Calculated properties

## tetragonal Cs₄H₃F in #139
SevenNet-0 (machine-learned potential) results
lowest optical phonon at the zone centre (negative if imaginary): -47.20 cm⁻¹